Computed values

Crystal; Space group; System; Functional; Remark; ²⁷Al nuclear quadrupole coupling constant (NQCC) [MHz]; Voronoi spin population of the atom [electrons]
α-aluminum oxide; -; (Cl_{O} + V_{O}) complex, charge 0, spin 1/2, about C1 symmetry, nucleus: Al with 5 O at 1.82 to 2.06 Å, 2.56 Å from the atom with the most spin; PBEsol on HSE06 geometries; -; -8.95; 0.193
wurtzite aluminum nitride; No. 186; C_{N}, charge 0, spin 1/2, about Cs symmetry, nucleus: Al with 3 N at 1.87 to 1.92 Å and 1 C at 1.95 Å, 1.95 Å from the atom with the most spin, mean of 2 alike; PBEsol on HSE06 geometries; -; 4.36; 0.020
4H-silicon carbide; -; (Al_{Si} + V_{C}) complex, 4H polytype, charge 0, spin 1/2, on the hexagonal site of C and the quasi-cubic site of Si, about Cs symmetry, nucleus: Al with 3 C at 1.96 to 1.97 Å, part of the defect, 3.11 Å from the atom with the most spin; r²SCAN on HSE06 geometries; -; 20.9; 0.018
diamond cubic silicon; -; (Al_{Si} + Coᵢ) complex, charge 0, spin 1, about C3v symmetry, nucleus: Al with 4 Si at 2.38 to 2.47 Å and 1 Co at 2.42 Å, part of the defect, 2.42 Å from the atom with the most spin; r²SCAN on HSE06 geometries; -; -11.3; 0.073
quartz (silicon dioxide); No. 154; Al_{Si}, charge 0, spin 1/2, about C1 symmetry, nucleus: Al with 4 O at 1.69 to 1.83 Å, part of the defect, 1.83 Å from the atom with the most spin; r²SCAN on HSE06 geometries; HSE06, which gave the structure, may spread the hole too far; 12.7; -0.013